Simulation summary

formula	system	method	remark	average oxygen Born charge along a [e]	avg. O Born effective charge (BEC, bb component) [e]	mean Born effective charge Z*cc of O [e]
RP Ba4Hf3O10	(001)-oriented film under 0% biaxial strain, space group I4/mmm, axes of the ideal Ruddlesden-Popper cell with a ≤ b	PBEsol on r2SCAN+rVV10 geometries	not checked against measurements	-2.80	-2.80	-2.80
perovskite BaZrO3 with 1 Y and 1 Ta both substituting for Zr per 8 formula units	most favorable arrangement found, cell and ions relaxed, space group P4/m, referred to pseudo-cubic axes a ≤ b ≤ c	PBEsol on r2SCAN+rVV10 geometries	not checked against measurements	-2.91	-2.91	-2.93